DFT results

When Sc8Fe2Au (space group C2/m) is calculated with DFT-r2SCAN, the unscreened plasma frequency is 1.28 eV, the vF,rms is 1.42 ×10⁵ m/s, the ρλ is 47.1 ×10⁻¹⁶ Ω m², the smallest principal plasma frequency is 1.10 eV, the maximum plasma frequency is 1.53 eV and the figure of merit ρλ along the optimal transport axis is 36.5 ×10⁻¹⁶ Ω m².